DFT results

Li2ZrRh4Bi (R-3m), neutral Li_{Rh} defect (14-fold site), 32 atoms per supercell by PBE → average outward displacement of the defect's nearest neighbors 0.012 Å, greatest distance moved by any host atom 0.082 Å
MoCoSi(110) surface (F-43m), film thickness 7.8 Å by RPBE (remark: doubtful: it includes the strain energy of another functional's geometry) → surface energy 1.7 J/m^2